First-principles data

HISS gives a pseudobrookite-type iron dititanate(001) slab (10.0 Å thick) a largest spin moment on one atom of 3.510 μB.

DFT (r2SCAN) predicts that a CmCl3(0001) slab (space group P63/m) (8.2 Å thick) has a largest spin moment on one atom of 6.778 μB.